First-principles data

(100)-oriented Ag8AuPt2 surface (C2/m, #12), 7.0 Å film
functional: r²SCAN
surface energy γ: 1.56 J/m2

(100)-oriented Cr8N surface (P42/mnm, #136), 16.5 Å film
functional: HSE12
remark: doubtful: it includes the strain energy of another functional's geometry
surface energy γ: 3.53 J/m2

MoRu2Si (P4/mmm), (110) surface, 4.0 Å film
functional: r²SCAN
surface energy γ: 2.60 J/m2

(100)-oriented AuScY2 surface (Imm2, #44), 5.4 Å film
functional: r²SCAN
surface energy γ: 1.29 J/m2

(11-20)-oriented AgInSeTe surface (R3m, #160), 6.7 Å film
functional: BEEF-vdW
remark: doubtful: it includes the strain energy of another functional's geometry
surface energy γ: 0.21 J/m2

kotulskite (PdTe) (P63/mmc), (10-10) surface, 7.2 Å film
functional: HSE
remark: doubtful: it includes the strain energy of another functional's geometry
surface energy γ: 0.33 J/m2

(111)-oriented AuCu3-type Tl3Y surface, 10.8 Å film
functional: LDA
remark: doubtful: it includes the strain energy of another functional's geometry
surface energy γ: 0.80 J/m2

(001)-oriented Al5PRu6 surface (Immm, #71), 18.8 Å film
functional: r2SCAN+D3(BJ)-ATM
remark: doubtful: it includes the strain energy of another functional's geometry
surface energy γ: 2.72 J/m2

(100)-oriented Ac4Cl5Co surface (Immm, #71), 6.0 Å film
functional: SevenNet-l3i5 (machine-learned potential)
surface energy γ: 0.30 J/m2

SrNbO3 (Pnma), (001) surface, 11.3 Å film
functional: MACE-MPA-0 (machine-learned potential)
surface energy γ: 1.09 J/m2

Fe2Ir3Zn (P4/mmm), (110) surface, 7.6 Å film
functional: LDA
remark: doubtful: it includes the strain energy of another functional's geometry
surface energy γ: 3.50 J/m2

Ru3CoNi2 (Cm), (010) surface, 3.9 Å film
functional: BEEF-vdW
remark: doubtful: it includes the strain energy of another functional's geometry
surface energy γ: 2.59 J/m2

(010)-oriented Au5Pt surface (Cmmm, #65), 17.9 Å film
functional: HSE
remark: doubtful: it includes the strain energy of another functional's geometry
surface energy γ: 1.01 J/m2

(110)-oriented Ag4MgPd5 surface (P4/mmm, #123), 8.9 Å film
functional: r2SCAN+SOC
remark: doubtful: it includes the strain energy of another functional's geometry
surface energy γ: 1.25 J/m2

(110)-oriented MoTi5 surface (P-1, #2), 10.5 Å film
functional: EAM (force field)
surface energy γ: 1.61 J/m2

V2AuS4 (Imm2), (110) surface, 15.3 Å film
functional: rMS-RPBEl
remark: doubtful: it includes the strain energy of another functional's geometry
surface energy γ: 0.74 J/m2

WAlO4 (C2/m), (110) surface, 9.7 Å film
functional: MACE-MPA-0 (machine-learned potential)
remark: doubtful
surface energy γ: 1.09 J/m2

V4MoMn5 (P4/mmm), (110) surface, 8.1 Å film
functional: HSE
remark: doubtful: it includes the strain energy of another functional's geometry
surface energy γ: 3.63 J/m2

Hf3Ti2C2N3 (Imm2), (010) surface, 6.7 Å film
functional: r²SCAN
surface energy γ: 1.64 J/m2

(110)-oriented ordered Zr0.8Ti0.2In surface (P4/mmm, #123), 6.5 Å film
functional: r2SCAN+SOC
remark: doubtful: it includes the strain energy of another functional's geometry
surface energy γ: 1.36 J/m2

(110)-oriented AuGeLa2 surface (P4/mmm, #123), 7.7 Å film
functional: BLYP
remark: doubtful: it includes the strain energy of another functional's geometry
surface energy γ: 0.55 J/m2

(110)-oriented Fe2ScV surface (P4/mmm, #123), 6.2 Å film
functional: PET-OMat-S (machine-learned potential)
surface energy γ: 1.93 J/m2

(010)-oriented O6SrW2 surface (C2/m, #12), 17.6 Å film
functional: r²SCAN
surface energy γ: 1.01 J/m2

(110)-oriented Al2InIr3 surface (P4/mmm, #123), 10.5 Å film
functional: r²SCAN
surface energy γ: 2.00 J/m2

(010)-oriented AgBiNi3Sn2 surface (Cm, #8), 6.3 Å film
functional: LDA
remark: doubtful: it includes the strain energy of another functional's geometry
surface energy γ: 1.16 J/m2

(11-20)-oriented Al2LaY4 surface (R-3m, #166), 8.0 Å film
functional: GGA-PBEsol
surface energy γ: 1.12 J/m2

(001)-oriented Hf5Ru6Sn surface (Immm, #71), 6.8 Å film
functional: PET-MAD-S 1.6 (machine-learned potential)
surface energy γ: 2.86 J/m2

(10-10)-oriented Al6Au3Sr2 surface (P-62m, #189), 20.6 Å film
functional: r2SCAN+SOC
remark: doubtful: it includes the strain energy of another functional's geometry
surface energy γ: 1.03 J/m2

Co2PdNi2 (I4/mmm), (101) surface, 10.0 Å film
functional: EAM (force field)
surface energy γ: 1.97 J/m2

(101)-oriented La2O2Sb surface (I4/mmm, #139), 11.5 Å film
functional: HSE12s+SOC
remark: doubtful: it includes the strain energy of another functional's geometry
surface energy γ: 0.68 J/m2

(100)-oriented Rh3Ru surface (I4/mmm, #139), 7.5 Å film
functional: r²SCAN
surface energy γ: 2.84 J/m2

(010)-oriented Au3Ca2Y surface (Cmmm, #65), 7.6 Å film
functional: r²SCAN
surface energy γ: 0.72 J/m2